First-principles data

pristine surface of amorphous Al2O3, C atom (bonded to 3 H and C) of intact adsorbed acetic acid, coverage 0.90 per nm² by r2SCAN+rVV10 (remark: one small patch, and a learned potential made the glass; at best metastable, as a reacted form is lower) → min. C-H bond distance 1.09 Å, largest bonded C–H distance 1.10 Å, interatomic distance between bonded C atoms 1.48 Å, height above the topmost non-hydrogen atom of the adsorbate-free surface 1.8 Å
amorphous In-Ga oxide (In:Ga = 2:1), O atom (bonded to 3 In and 1 Ga; 3.79 Å from the defect) at interstitial H (charge -1; as a hydroxyl; nearest metals In at 2.5 Å, In at 2.7 Å, In at 2.7 Å, In at 2.7 Å and In at 2.8 Å) by LAK on r2SCAN geometries (remark: such values missed their lab check; a learned potential made the glass; metals trap two of the electrons, and in HSE06 such forms are almost never as stable as charge +1; includes a lasting rearrangement of the glass) → ¹⁷O quadrupolar coupling constant C_Q -2.38 MHz
wurtzite GaN (P63mc), Ca on Ga's site next to Fe on Ga's site, charge -1, spin 5/2, about Cs symmetry, nucleus: N with 1 Fe at 1.89 Å, 2 Ga at 1.89 to 1.90 Å and 1 Ca at 2.23 Å, 1.89 Å from the atom with the most spin by r2SCAN on HSE06 geometries (remark: in a test radical the isotropic part was over 25% off the all-electron value) → isotropic part of the nitrogen-14 hyperfine tensor 7.74 MHz, dipolar hyperfine coupling T of ¹⁴N (A∥ = A_iso + 2T) -0.95 MHz
Ge(110):H (1 H per top Ge), etch step Br2(g) → Br (on a further Ge) + Br (on the site's own Ge), with the surface's Ge-Ge and Ge-Ge parted, and Ge-H formed (the first reaction of Br2 near the Ge-Ge chain bond of (*Ge)(*GeH)2GeH), 1.36 nm² cell by transition-state theory on RPBE//r2SCAN+rVV10 (remark: r2SCAN+rVV10 missed its lab check on barriers; another bond may react more easily) → log10(r/s⁻¹) for barrier crossing per vacant site from the gas at 1 Torr and 25 °C -7.8, log10(r/s⁻¹) for barrier crossing per vacant site from the gas at 1 Torr and 250 °C -3.1, log10(r/s⁻¹) for barrier crossing per vacant site from the gas at 1 Torr and 600 °C -0.4
water attack on cluster-modeled AlAs (Al(OH)2(H2O)-AsH2) with Al-As bond rupture in aqueous solution, 3 further explicit waters, in pure water, hydrolysis by ωB97M-V/SMD//B3LYP-D4 (remark: this method missed its lab check; the metal has fewer neighbors than in many solids, so may react far more easily than its film; the metal may hold too few waters; ωB97M-V's barriers on metals are below measured ones) → gas-phase electronic energy component of the Gibbs free energy of activation at 25 °C 107.7 kJ/mol, continuum solvation correction ΔΔG_solv to the free-energy barrier at 25 °C -70.0 kJ/mol, ZPE correction to the activation free energy at 25 °C -4.2 kJ/mol, thermal enthalpy contribution to the Gibbs free energy of activation at 25 °C -2.1 kJ/mol, entropy term (-TΔS) of the free energy barrier at 25 °C 5.3 kJ/mol
SiH2(GeH3)-GeH3 cluster model of SiGe in the second intermediate state of silicon–germanium bond scission by OH⁻ in water, 4 further explicit waters, etchant at 1 mol/L, associative path; at this point: with the bond broken and a new group on the center by ωB97M-V/SMD//B3LYP-D4 → intrinsic atomic orbital partial charge on the central silicon atom 0.88 e, leaving-germanium IAO charge -0.36 e, WBI of the newly formed Si–O bond 0.75
Ge_3≡Ge• + OH near the HfO2/Ge(001) interface, 0.6 Å into the Ge from interface 2, the lower (001) face of Ge against HfO2 by DFT-HSE06 (remark: one site in one model; the site was built around H, so may be tight; a lower structure may be missing; the passivant also bonds to other atoms; a nearby site is lower; a lower state of another sort isn't counted; its depth differs with its charge; not checked against measurements) → passivation reaction energy (negative if exothermic) exchanging atoms with O2 molecules and H2 molecules at a Fermi level at mid-gap of Ge -3.46 eV, reaction energy ΔE of defect + H2O → passivated defect + 1/2 H2 (Fermi level at Ge midgap, negative when exothermic) -0.85 eV
polar Pca2_1 HfO2(001) slab between the (110) faces of two tungsten electrodes shorted together, 8 cation planes thick, bcc W strained to fit the film, abrupt single-domain model, polarization counted from cubic fluorite, with 1 O removed for each outermost cation at its top interface, at the bottom electrode by RPBE on r2SCAN+rVV10 geometries (remark: the same calculation in r2SCAN+rVV10 missed its lab check; includes any change in the interface's bonding) → ferroelectric modulation of the electron barrier height (polarisation away from minus towards the electrode) -0.69 eV
hydroxylated α-cristobalite SiO2(101) (single silanols, 4.9 OH/nm²), Sb atom (in C4H10O2Sb; bonded to 2 O, and to O of the surface) of the adsorbed product of the step O-H* + Sb(OEt)3 → O-Sb(OEt)2* + EtOH, coverage 0.61 per nm² by PBEsol ΔSCF on r2SCAN+rVV10 geometries (remark: not checked against measurements; the product may have lower forms; less sure, as electrons probably drifted into a level that the hole pulls down) → core-level Sb 3d5/2 binding-energy shift (relative to Sb bonded to 3 O in gaseous Sb(OEt)3) 0.21 eV
gaseous Y(OH)(OEt)2, name: diethoxo(hydroxo)yttrium by binary-encounter-Bethe (BEB) theory on G0W0 levels//ωB97X-D3(BJ) (remark: not checked against measurements) → total cross section for ionization by electron impact at 70 eV 22.6 Å², total cross section for ionization by electron impact at 100 eV 22.3 Å², total cross section for ionization by electron impact at 200 eV 18.1 Å², total cross section for ionization by electron impact at 500 eV 10.8 Å², total cross section for ionization by electron impact at 1000 eV 6.61 Å²
orthorhombic molybdenum mononitride (MoN) (Pnma), Cl interstitial defect, another low site, Cl takes a site of N and pushes that atom out, Cl next to 6 Mo and 8 N, host N displaced off the lattice sites, 0.10 Å from the nearest ideal N site by DFT-r2SCAN → Bader charge on Cl -0.81 e, QTAIM atomic basin volume of Cl 13.4 Å³
orthorhombic hafnium dioxide (HfO2) (Pca21), defect pair of a substitutional La impurity at the Hf site and a substitutional La impurity at the Hf site, charge -1, spin 1/2, about C1 symmetry, nucleus: Hf with 7 O at 2.03 to 2.23 Å, 2.23 Å from the atom with the most spin by PBEsol on HSE06 geometries (remark: this charge is never the stable one; the defect's images may have set the spin's place; the electron may be partly the host's own) → local spin population from Voronoi analysis -0.003 electrons
AlEt₃ adsorbed on clean Al(111), coverage 0.91 per nm², intact by vdW-DF2 (remark: the same calculation in r2SCAN+rVV10 missed its lab check; counts from the monomer, though the vapour can be largely dimers) → adsorption energy, defined as E(adsorbate/surface) − E(surface) − E(free adsorbate) -0.65 eV
reaction Ru(chd)(CO)* → Ru(chd)* + CO* on Al/Ru-terminated RuAl(110), chd: 1,3-cyclohexadiene by optB88-vdW//rev-vdW-DF2 (remark: this method puts whole depositions too far uphill) → reaction energy E_rxn, non-interacting separate adsorbates -0.21 eV
HZO (HfZrO4) (Pc), defect pair of a substitutional Sc impurity at the Hf site and a substitutional Sc impurity at the Hf site, polar orthorhombic phase, Hf and Zr in alternate (001) planes, charge 0, atom: Sc with 7 O at 2.10 to 2.37 Å, part of the defect by DFT-r2SCAN → ground-state Bader charge of Sc 2.11 e
reaction RhCp(CO)2(g) + 29/6 O3(g) → Rh(s) + 7 CO2(g) + 5/2 H2O(g) by optB88-vdW//rev-vdW-DF2 (remark: this method missed its lab check, putting depositions too far uphill) → reaction energy without zero-point or thermal corrections -38.04 eV, reaction free energy ΔG(T = 200 °C, pi = 1 bar for each gas) -39.95 eV, reaction free energy ΔG(T = 300 °C, pi = 1 bar for each gas) -40.40 eV, reaction free energy ΔG(T = 400 °C, pi = 1 bar for each gas) -40.84 eV
diamond cubic Si (Fd-3m), Nb on Si's site, with the pure elements as reservoirs by rev-vdW-DF2 with HSE06 band edges (remark: not checked against measurements) → ground-state defect charge for EF − EV = Eg/2 1 e
the reaction SiH2I2* → SiHI2* + H* on Si-terminated IrSi(011) (axes b < a < c) precovered with 19.1 Ir per nm², 1.57 nm² cell by harmonic transition-state theory on r2SCAN+rVV10//rev-vdW-DF2 (remark: the same calculation in rev-vdW-DF2 missed its lab check on clean surfaces' barriers; the saddle has no imaginary mode on a rigid slab; the surface itself rearranges) → log10 of the reactive sticking coefficient at 300 °C 0.0
non-crystalline In–Ga–Zn oxide with [In]:[Ga]:[Zn] = 1:4:1, Zn atom (bonded to 4 O; 2.42 Å from the defect) at an O vacancy holding two H (charge 0; as two H on metals; the missing O was bonded to 2 Ga and 1 Zn; nearest metals Ga at 1.8 Å, Ga at 2.4 Å, Zn at 2.6 Å, Ga at 3.0 Å and Ga at 3.6 Å) by DFT-r2SCAN (remark: such values missed their lab check; a learned potential made the glass; includes a lasting rearrangement of the glass) → QCC C_Q for Zn-67 28.7 MHz, EFG tensor asymmetry 0.82
amorphous In-Ga-Zn oxide (In:Ga:Zn = 2:1:1), O atom (neighbours Ga at 1.89 Å (which has 4 O), In at 2.14 Å (5 O), In at 2.15 Å (5 O); 2.33 Å from the defect) at an O vacancy with one H 3.7 Å away (charge -1; as H on metal; the missing O was bonded to 1 In, 1 Ga and 1 Zn; the metals nearest to the vacant site are In at 2.2 Å, In at 2.6 Å, Ga at 3.3 Å, Zn at 3.6 Å and Ga at 3.8 Å) by DFT-r2SCAN (remark: such values missed their lab check; a learned potential made the glass; it may ionize in a larger cell; metals trap two of the electrons, and in HSE06 such forms are almost never as stable as charge +1; includes a lasting rearrangement of the glass) → ¹⁷O quadrupolar coupling constant C_Q 5.97 MHz, EFG tensor asymmetry 0.45
reaction of HCl with the titanium silicate model compound TiF3-OSi(OH)3 to break the Ti–O bond under aqueous conditions, 3 further explicit waters, etchant at 1 mol/L, its parts already together, a path on which the metal first binds the new group by ωB97M-V/SMD//B3LYP-D4 (remark: this method missed its lab check; rough, as its top isn't a saddle; the metal has fewer neighbors than in many solids, so may react far more easily than its film; the metal may hold too few waters; ωB97M-V's barriers on metals are below measured ones; forms with a further bridge, which can be much lower, were left out) → Gibbs energy of activation at 25 °C taken as the largest increase from the reactants or any preceding minimum 43.2 kJ/mol, log10 of the reaction rate per bond in 1/s from the Eyring equation at 25 °C with the preassociated etchant complex at 1 M 5.2
gaseous CoH2F, name: fluorodihydridocobalt by G0W0@ωB97X-D3(BJ)//ωB97X-D3(BJ) (remark: not checked against measurements; a ground state's spin is unsure; a species has a lower, rearranged form) → ionization energy of occupied level 1, counted from the highest, degenerate levels grouped 10.6 eV, ionization energy of occupied level 2, counted from the highest, degenerate levels grouped 10.6 eV, ionization energy of occupied level 3, counted from the highest, degenerate levels grouped 12.2 eV, ionization energy of occupied level 4, counted from the highest, degenerate levels grouped 13.4 eV, ionization energy of occupied level 5, counted from the highest, degenerate levels grouped 14.0 eV, ionization energy of occupied level 6, counted from the highest, degenerate levels grouped 14.9 eV
the aqueous equilibrium [Ba(C2H4NO2)(H2O)8]⁺ ⇌ [Ba(C2H4NO2)(OH)(H2O)6] + H2O + H⁺, ligand, in any protonation state: glycinate by PBE0-D3(BJ)/SMD//B3LYP-D4 with 12 explicit outer waters (remark: the same calculation in ωB97M-V/SMD missed its lab check; the method's mean absolute error on like measurements is 2.2 log units) → dissociation constant (pKa, 25 °C) 13.1
reaction Sc(N(CH3)2)3* + H* → Sc(N(CH3)2)2* + HN(CH3)2* on Al/Sc-terminated Al3Sc(111) precovered with 10.3 H per nm², 2.03 nm² cell by RPBE//rev-vdW-DF2 (remark: the surface itself rearranges; the barrier may be too low, as DFT didn't follow the whole path; DFT didn't follow the whole path) → Ea relative to separately adsorbed reactants 0.96 eV
the reaction Ir(C2H4)2(Cp)* → Ir(cyclo[CCHCHCHCH])(C2H4)2* + H* on Ir(111) precovered with 1.2 (Cp) per nm², 1.61 nm² cell by harmonic transition-state theory on rev-vdW-DF2 (remark: this method missed its lab check on clean surfaces' barriers; may be too fast, as any rise to the separated fragments isn't counted) → log10(kf/s⁻¹) at 200 °C 11.1, log10(kf/s⁻¹) at 300 °C 11.3, log10(kf/s⁻¹) at 400 °C 11.5
monoclinic zirconium oxide (P21/c), defect pair of a substitutional La impurity at the Zr site and a substitutional La impurity at the Zr site, charge -1, spin 1/2, about C1 symmetry, nucleus: O with 3 Zr at 2.06 to 2.15 Å, 2.56 Å from the atom with the most spin by DFT-HSE06 (remark: this charge is never the stable one) → a_iso(¹⁷O) -14.1 MHz, axial component of the ¹⁷O hyperfine tensor, (A∥ − A_iso)/2 -11.3 MHz, local spin population from Voronoi analysis 0.065 electrons, atomic s spin population ρs (PAW sphere) 0.002 electrons, p-orbital spin population in the atom's PAW sphere 0.058 electrons
water attack on cluster-modeled In2O3 (In(OH)2(H2O)-OIn(OH)2(H2O)) with In-O bond rupture in aqueous solution, 3 further explicit waters, in pure water, hydrolysis by LC-ωPBE-D3(BJ)/SMD//B3LYP-D4 (remark: this method missed its lab check; the metal has fewer neighbors than in many solids, so may react far more easily than its film; the metal may hold too few waters; ωB97M-V's barriers on metals are below measured ones; forms with a further bridge, which can be much lower, were left out) → Gibbs energy of activation at 25 °C taken as the largest increase from the reactants or any preceding minimum 29.1 kJ/mol, decadic logarithm of the Eyring–Polanyi rate per bond in s⁻¹ at 25 °C in neat water 7.7
bilayer of GaSe-type GaInSe2 (Se-Ga-In-Se from the bottom) on ZrSe2 in AbC BaaB stacking, sites lettered from the bottom, anions in capitals, strained to a common lattice by r2SCAN+rVV10 (remark: not checked against measurements) → energy relative to AbC AccA stacking 13.19 meV per unit cell, interlayer gap Δz between the interfacial atomic planes 3.239 Å, ΔV (top vacuum − bottom vacuum) -318.2 mV, in-plane rigid-layer mode frequency 11.5 1/cm, layer-breathing mode (LBM) frequency for rigid layers 26.1 1/cm, transferred electron density Δn (bottom layer → top layer) 0.62 ×10¹² cm⁻²
amorphous Ga-Zn-O with Ga:Zn = 1:2, Ga atom (bonded to 4 O at 1.79 to 1.90 Å), defect-free, quenched sample 6 by DFT-r2SCAN (remark: such values missed their lab check; a learned potential made the glass) → ⁷¹Ga quadrupole coupling C_Q (eQV_zz/h) -19.5 MHz, EFG tensor asymmetry 0.64
tetragonal zirconium trialuminide (Al3Zr) (I4/mmm), free-standing [100] nanowire (d = 0.81 nm), D023 structure, 12 atoms per repeat, as Al9Zr3 by DFT-r2SCAN (remark: magnetic here, unlike the bulk, perhaps spuriously; functionals differ widely on its moments; its moments gain little, and may vanish with more k-points) → largest atomic moment, m_max 0.20 μ_B, algebraically smallest magnetic moment on any atom (largest moment defined as positive) 0.00 μ_B, signed sum of atomic magnetic moments in the 12-atom cell 0.67 μ_B
BP (F-43m) with C on 1.56% of the B sites (6.7×10²⁰ cm⁻³), periodic array of neutral dopants, at the undoped r2SCAN lattice, no spin-orbit coupling by TASK on r2SCAN geometries (remark: the same calculation in HSE06 missed its lab check; the mass is rough, as the band is strongly mixed) → electron optical effective mass 0.352 m₀, unscreened plasma energy ħω_p 1.62 eV
first transition state in the aqueous oxidation of the Ge-Si bond of GeH(OH)2-SiH3 (a cluster model of SiGe) by H2O2 with HF, 3 further explicit waters, etchant at 1 mol/L, its parts already together, multistep oxidation; at this point: Si-F forms, Ge-Si breaks and 4 H transfers by ωB97M-V/SMD//B3LYP-D4 → Wiberg bond index of the Ge–Si bond to the leaving group 0.84, intrinsic atomic orbital partial charge on the central germanium atom 0.88 e, leaving-silicon IAO charge 0.59 e